DFT results

Task: estimate the r²SCAN result for InGaY2N4 [R3m].
Answer: V/N 15.9 Å³/atom